Q: What does transition-state theory on optB88-vdW//r2SCAN+rVV10 give for the reaction Hf(MeCp)2Me(OMe) → C14H19HfO* + H* (by C-H scission; Hf(MeCp)2Me(OMe) = methoxo(methyl)bis(methylcyclopentadienyl)hafnium) at a full inhibitor layer of 3-hexyne (bound by hexyne → C6H9* + ½ H2; 3.2 per nm²), less one molecule per cell, on Ru(0001) (clean surface) (1.57 nm² cell, gas at 10 Pa) (remark: not checked against measurements; assumes that the H is carried off; with estimated vibrations)?
A: The log₁₀ of the net reaction rate per surface site (s⁻¹) at 150 °C, side reactions ignored is -5.8, the log₁₀ of the net reaction rate per surface site (s⁻¹) at 250 °C, side reactions ignored is -5.6 and the log₁₀ of the net reaction rate per surface site (s⁻¹) at 350 °C, side reactions ignored is -5.4.

Task: estimate the r2SCAN-D4//ωB97X-D3(BJ) result for the vapor-phase oxidative addition (OA) step MoI₄ + SiH₄ → MoH(SiH₃)I₄ (remark: the same calculation in ωB97M-V missed its lab check on transition metals' reaction enthalpies; a species has a lower, rearranged form).
Answer: enthalpy of reaction at 298 K 139.8 kJ mol⁻¹

Task: estimate the LAK on r2SCAN geometries result for an O atom (bonded to 1 In and 3 Zn at 1.92 to 2.31 Å) in amorphous InGaZnO_x (In/Ga/Zn molar ratio 4/2/3) (defect-free, quenched sample 1) (remark: such values missed their lab check; a learned potential made the glass).
Answer: ¹⁷O quadrupolar coupling constant C_Q -1.63 MHz

Q: What does PBE0-D3(BJ)//ωB97X-D3(BJ) give for the homogeneous gas-phase conversion of RhCl(CO)₂ to Rh(N(CH₃)₂)(CO)₂ by ligand exchange with Al(N(CH₃)₂)3 releasing Al(N(CH₃)₂)2Cl (remark: not checked against measurements)?
A: The enthalpy of reaction at 298 K is -20.2 kJ mol⁻¹.

Task: estimate the r2SCAN result for In on Si's site near the interface of SiO2 on Si(001) (3.6 Å into the Si from interface 1) (remark: one site in one model; shallow levels aren't counted).
Answer: stable charge state at the Si VBM 0.00 e and stable charge state at the Si CBM -1 e

Q: What does LAK on r2SCAN geometries give for an O atom (bonded to 2 In, 1 Ga and 1 Zn; 3.04 Å from the defect) at interstitial H (charge -1; as a hydroxyl; nearest metals In at 2.7 Å, In at 2.8 Å, In at 2.9 Å, Ga at 2.9 Å and Ga at 2.9 Å) in amorphous InGaZnO_x (In/Ga/Zn molar ratio 2/1/1) (remark: such values missed their lab check; a learned potential made the glass; metals trap two of the electrons, and in HSE06 such forms are almost never as stable as charge +1; includes a lasting rearrangement of the glass)?
A: The ¹⁷O quadrupolar coupling constant C_Q is -3.04 MHz.

Task: estimate the B2GP-PLYP-D3(BJ)//ωB97X-D3(BJ) result for the splitting of a free PHBr molecule into neutral PBr and H fragments (remark: not checked against measurements).
Answer: BDE at 0 K 2.96 eV

Q: What does RPBE on r2SCAN+rVV10 geometries give for a shorted capacitor of polar (Pca21) Hf0.5Zr0.5O2 (001) between Mo(110) electrodes (8 cation planes thick, ordered alloy, bcc Mo strained to fit the film, single domain, polarization counted from cubic fluorite, with Si in place of all the outermost cations at its top interface, polarized toward the top interface) (remark: not checked against measurements; an interface reacted)?
A: The change in conduction band offset at the top electrode relative to the stoichiometric interface is -0.50 eV.

Q: What does r2SCAN+rVV10//PBE0-D3(BJ) give for the gas-phase reaction Zn(C2H5)Cl → ZnCl + C2H5 (remark: not checked against measurements)?
A: The reaction enthalpy at 298 K is 268.6 kJ mol⁻¹.

Q: What does binary-encounter-Bethe (BEB) theory on Hartree-Fock orbitals with an ωB97M-V threshold give for gaseous TaCl3Br (name: bromotrichlorotantalum) (remark: not checked against measurements; Hartree-Fock's electronic state may differ from DFT's)?
A: The ⟨σ_ion v⟩ for Maxwellian electrons at kT_e = 2 eV is 4.2e-16 m³/s, the ⟨σ_ion v⟩ for Maxwellian electrons at kT_e = 3 eV is 3.2e-15 m³/s, the ⟨σ_ion v⟩ for Maxwellian electrons at kT_e = 5 eV is 2.2e-14 m³/s and the ⟨σ_ion v⟩ for Maxwellian electrons at kT_e = 10 eV is 1.2e-13 m³/s.

Task: estimate the r2SCAN-D4//ωB97X-D3(BJ) result for the gas-phase dissociative ionization e⁻ + AlCpMe2 → AlMe2 + Cp⁺ + 2 e⁻ (remark: not checked against measurements).
Answer: thermodynamic threshold energy at 0 K 11.43 eV

Task: estimate the B2GP-PLYP-D3(BJ)//ωB97X-D3(BJ) result for the gas-phase ion-pair formation e⁻ + Co(allyl)(CO)3 → Co(CO)3⁺ + allyl⁻ + e⁻ (remark: not checked against measurements; the double hybrid and the other functionals disagree).
Answer: thermodynamic threshold energy at 0 K 10.72 eV

Task: estimate the harmonic transition-state theory on rev-vdW-DF2 result for CH₃C(CH₃)NH(ads) → CH₃C(CH₃)N(ads) + H(ads) on ε-TaN(101̄1) (N termination) (remark: this method missed its lab check on barriers).
Answer: log10(kf/s⁻¹) at 200 °C -0.9, log10(kf/s⁻¹) at 300 °C 1.6, log10(kf/s⁻¹) at 400 °C 3.4, 300 °C reverse rate constant per site at unit coverages, log10(k/s⁻¹) -3.0 and log10 of the reactive uptake coefficient per gas-surface collision at T = 300 °C 0.0

Task: estimate the PBE0-D3(BJ)/SMD//B3LYP-D4 result for the combined attack of HF and H₃O⁺ on a Si(OH)₃-NHBH₂ cluster representing SiBN with Si–N bond rupture in aqueous medium (3 further explicit waters, etchant at 1 mol/L, its parts already together, associative path) (remark: this method missed its lab check; in ωB97M-V/SMD it lies below a neighboring minimum, so is no barrier from that side).
Answer: Gibbs free energy of TS3 (H transfer) relative to the separated reactants at 25 °C 55.5 kJ mol⁻¹ and ΔG(TS4) vs. separated reactants (Si–N cleavage, 25 °C) 25.6 kJ mol⁻¹

Q: What does ωB97M-V//ωB97X-D3(BJ) give for the gas-phase dissociation SiMe2(tBu)⁺ → SiMe(tBu) + CH3⁺ (remark: not checked against measurements)?
A: The reaction energy for dissociation at 0 K is 6.46 eV.

Q: What does r2SCAN give for a Ga atom (bonded to 4 O; 3.96 Å from the defect) at an O vacancy holding two H (charge 0; as two H on metals; the missing O was bonded to 2 Ga and 2 Zn; nearest metals Ga at 1.8 Å, Zn at 2.1 Å, Ga at 2.7 Å, Zn at 2.7 Å and Zn at 3.6 Å) in amorphous InGaZnO4 of low density (5.24 g/cm³) (remark: such values missed their lab check; a learned potential made the glass; includes a lasting rearrangement of the glass)?
A: The ⁷¹Ga C_Q is 19.5 MHz and the asymmetry parameter η of the electric field gradient tensor is 0.69.

Task: estimate the RPBE-D3//r2SCAN+rVV10 result for PH3 adsorbed on β-Si3N4(0001) with 6.0 F and 6.0 NH per nm² (coverage 0.67 per nm², intact) (remark: not checked against measurements).
Answer: energy of adsorption, negative when adsorption is favorable -0.27 eV

Task: estimate the HSE06 on r2SCAN geometries result for W-substituted InGaZnO₄ (R3m, 25% of the Zn sublattice, 3.1×10²¹ cm⁻³) (crystal with Ga and Zn in separate layers, periodic array of neutral dopants, at the undoped r2SCAN lattice, site symmetry m, no spin-orbit coupling) (remark: not checked against measurements; another form is close in energy, and other methods may prefer it).
Answer: energy shift upon doping of the lowest majority-spin level of the split conduction band minimum -0.760 eV, spectral weight of the lowest CBM-derived majority-spin level 62 %, doping-induced shift of the second-lowest majority-spin CBM sublevel -0.254 eV, spectral weight of the second-lowest level into which the conduction band edge splits (majority spin) 24 %, shift on doping of the third-lowest level into which the conduction band edge splits (majority spin) 1.051 eV and spectral weight of the third-lowest level into which the conduction band edge splits (majority spin) 11 %

Task: estimate the r2SCAN with half a core hole result for an O atom (neighbours Zn at 2.07 Å (which has 4 O), In at 2.13 Å (5 O), In at 2.14 Å (5 O), In at 2.14 Å (5 O); 2.26 Å from the defect) at an O vacancy (charge +2; the missing O was bonded to 4 In; nearest metals In at 2.3 Å, In at 2.3 Å, In at 2.3 Å, In at 2.5 Å and In at 3.3 Å) in amorphous ternary oxide containing indium and zinc in a mole ratio of 1 to 1 (remark: such values missed their lab check; a learned potential made the glass; the structure isn't a minimum in HSE06; includes a lasting rearrangement of the glass).
Answer: O K-edge absorption onset shift relative to the same atom without the defect -0.20 eV and defect-induced shift of the same atom's O K-edge absorption centroid -0.08 eV

Task: estimate the r2SCAN-D4/SMD//B3LYP-D4 result for Al–O bond cleavage in AlF₂(H₂O)-OAl(OH)₂(H₂O) (a cluster model of Al₂O₃) by H₃PO₄ in aqueous solution (3 further explicit waters, etchant at 1 mol/L, a path on which the metal first binds the new group) (remark: this method missed its lab check; the change with temperature is unreliable; the metal has fewer neighbors than in many solids, so may react far more easily than its film; the metal may hold too few waters; ωB97M-V's barriers on metals are below measured ones; forms with a further bridge, which can be much lower, were left out).
Answer: log10 of the reaction rate per bond in 1/s from the Eyring equation at 80 °C with 1 M etchant 7.9 and log10 of the reaction rate per bond in 1/s from the Eyring equation at 160 °C with 1 M etchant 8.8

Task: estimate the ωB97M-V/C-PCM//B3LYP-D4 result for the aqueous cleavage of the Si-O bond of Si(OH)-O at a corner of the cube Si8O12, whose other corners bear H (a cluster model of SiO2) by HF with H3O⁺ (3 further explicit waters, etchant at 1 mol/L, its parts already together, associative path) (remark: this method missed its lab check).
Answer: ΔG of the reactant complex vs. separated reactants (25 °C) 43.9 kJ mol⁻¹, G(TS1) − G(separated reactants) for Si–F bond formation with H transfer at 25 °C 95.1 kJ mol⁻¹, relative Gibbs energy of intermediate 1 (adduct, 25 °C, separated reactants = 0) 31.3 kJ mol⁻¹, Gibbs free energy of the second intermediate (adduct) relative to the separated reactants at 25 °C 64.4 kJ mol⁻¹, Gibbs free energy change from the isolated reactants to the third transition state (coupled Si-O cleavage and H transfer) at 25 °C 71.9 kJ mol⁻¹ and Gibbs free energy of the product complex relative to the separated reactants at 25 °C 15.9 kJ mol⁻¹

Task: estimate the transition-state theory on ωB97M-V//PBE0-D3(BJ) result for the gas-phase reaction Mg(iPr-amd)2 + NH3 → Mg(NH2)(iPr-amd) + HiPr-amd (iPr-amd: N,N'-diisopropylacetamidinato) (remark: not checked against measurements; the saddle lies below the separated products; the reactants first form a complex; the barrier from the reactants' complex may be much higher).
Answer: log10 of the pseudo-first-order rate coefficient (s⁻¹) at 200 °C under 100 Pa of the co-reactant -2.6, log10 of the pseudo-first-order rate coefficient (s⁻¹) at 300 °C under 100 Pa of the co-reactant -0.3 and log10 of the pseudo-first-order rate coefficient (s⁻¹) at 400 °C under 100 Pa of the co-reactant 1.4

Q: What does ωB97M-V//ωB97X-D3(BJ) give for the gas-phase dissociative electron attachment e⁻ + GeCl2(thf) → GeCl(thf)⁻ (as loosely held pieces) + Cl (thf: tetrahydrofuran) (remark: not checked against measurements)?
A: The thermodynamic threshold energy at 0 K is 3.33 eV.

Q: What does r2SCAN+rVV10 give for a shorted capacitor of wurtzite Al0.86Sc0.14N (0001) between Mo(111) electrodes (8 cation planes thick, ordered alloy with zigzag chains of the rarer cation, bcc Mo strained to fit the film, abrupt single-domain model, at the interface that the polarization points toward) (remark: not checked against measurements; the electrode is strained by up to 5.8%)?
A: The density of atomic contacts across the interface between film-side Sc and electrode-side Mo is 11.5 per nm², the closest Sc(film)···Mo(electrode) contact is 2.88 angstrom and the ⟨d⟩ of Sc(film)–Mo(electrode) contacts is 3.27 angstrom.

Q: What does RPBE//rev-vdW-DF2 give for MoCl₅(ads) → MoCl₄(ads) + Cl(ads) on Mo(110) at a B precoverage of 23.2 nm⁻² (1.12 nm² cell) (remark: an adsorbed state may be short-lived; the saddle is mainly another motion than the bond's breaking; further bonds break past the saddle)?
A: The reverse barrier height, Eb,rev, from products at infinite separation on the surface is 2.98 eV.

Q: What does CCSD(T)//ωB97X-D3(BJ) give for dissociative electron ionisation of an isolated CH₂FCHF₂ molecule into CH₂FCHF⁺, atomic fluorine and 2 outgoing electrons (parent molecule: 1,1,2-trifluoroethane)?
A: The thermodynamic threshold energy at 0 K is 13.59 eV.

Task: estimate the B2GP-PLYP-D3(BJ)//ωB97X-D3(BJ) result for the CaCl + Cl⁻ channel of DEA to gaseous CaCl₂ (remark: not checked against measurements).
Answer: thermodynamic threshold energy at 0 K 1.30 eV

Q: What does r2SCAN + a Boltzmann size-effect model give for CrB-type NiB (averaged over orientations, single crystal with fully diffuse surfaces) (remark: not checked against measurements; its bulk resistivity comes from a calculation that missed its lab check)?
A: The ρ(295 K) of a square wire, w = h = 5 nm is 32.5 μΩ·cm, the ρ(295 K) of a square wire, w = h = 10 nm is 20.9 μΩ·cm, the ρ(295 K) of a square wire, w = h = 20 nm is 15.1 μΩ·cm and the ρ(295 K) of a square wire, w = h = 50 nm is 11.7 μΩ·cm.

Task: estimate the r2SCAN result for an O atom (bonded to 1 Ga and 2 Zn; 2.67 Å from the defect) at an O vacancy holding two H (charge 0; as two H on metals; the missing O was bonded to 1 In and 3 Zn; nearest metals Zn at 1.8 Å, In at 2.1 Å, Zn at 2.1 Å, Zn at 2.6 Å and Zn at 3.5 Å) in amorphous In-Ga-Zn oxide (In:Ga:Zn = 1:1:2) (remark: such values missed their lab check; a learned potential made the glass).
Answer: ¹⁷O quadrupolar coupling constant C_Q 4.83 MHz and asymmetry parameter η of the electric field gradient tensor 0.69

Task: estimate the PBEsol ΔSCF on r2SCAN+rVV10 geometries result for a C atom (bonded to 3 H and Pt; one of 2 alike) of gaseous (1,5-cyclooctadiene)dimethylplatinum (PtMe2(cod)) (isolated molecule) (remark: its lab check passed, but lacked some of these elements).
Answer: C 1s BE (vs. E_vac, one-point calibration to experiment) 288.92 eV and C 1s core-level shift with respect to C bound to 4 H atoms in gaseous CH₄ -1.92 eV

Task: estimate the r2SCAN + a Boltzmann size-effect model result for RuSb (Pnma) ((101) top surface, current in that plane and perpendicular to [010], single crystal with fully diffuse surfaces) (remark: not checked against measurements; its bulk resistivity comes from a calculation that missed its lab check).
Answer: ρ(295 K) of a square wire, w = h = 5 nm 107 μΩ·cm, ρ(295 K) of a square wire, w = h = 10 nm 94.7 μΩ·cm and ρ(295 K) of a square wire, w = h = 20 nm 88.5 μΩ·cm

Q: What does ωB97M-V//ωB97X-D3(BJ) give for the gas-phase dissociative electron attachment e⁻ + GeMe(OH)3 → GeMe(OH)2⁻ + OH (remark: not checked against measurements)?
A: The thermodynamic threshold energy at 0 K is 2.65 eV.